Simulation summary

- ZrO2 (Fm-3m, No. 225): LDA bulk elastic modulus 271 GPa; vs measured: ZrO2 (cubic, Fm-3m): bulk modulus = 239 GPa (film, nanostructure, nanocrystalline, 5-10 nm grains, stabilizer-free, derived from indentation, nanoindentation)
- FePtNi6 (Fm-3m, No. 225), biaxially strained by +1% in the (111) plane: PBE magnetic moment 0.87 μ_B/atom
- ZrTi3O8 (P-4m2, No. 115), biaxially strained by -3.6% in the (110) plane: PBE CBM effective mass 0.66 m_0
- ScTi4AlN2 (P-6m2): MACE-MPA-0 (machine-learned potential) polycrystalline shear modulus in the Voigt-Reuss-Hill approximation 61.11 GPa, isotropic Young's modulus in the Voigt–Reuss–Hill (VRH) scheme 158.8 GPa, elastic stiffness c11 266.6 GPa, elastic stiffness c12 73.46 GPa, elastic stiffness c13 65.26 GPa, elastic stiffness c33 245.1 GPa